DFT results

hexagonal gadolinium sesquioxide (sheared by +1.12% between the [1-100] and [0001] axes) was studied in DFT (r2SCAN), where its largest spin moment on one atom equals 6.906 μB, its energy relative to the unstrained cell equals 0.446 meV/atom and its shear stress equals 0.899 GPa.
Within DFT (PBEsol), MgScNO (space group Pmma) is found to have a lowest optical phonon at the zone centre (negative if imaginary) of 125.4 cm⁻¹, a mean electronic relative permittivity of 5.038 and a long-wavelength refractive index (mean over directions) of 2.244.
Sc2ZrGaN (scandium zirconium gallium nitride) (space group P4/mmm) was studied in r2SCAN+D3(BJ)-ATM, where its density of states within about 0.2 eV of the Fermi level equals 0.459 states/eV per atom.
Within DFT (PBEsol), Sr3S2Se (space group P-3m1) (remark: without LO-TO splitting) is found to have a top optical phonon of 254 cm⁻¹.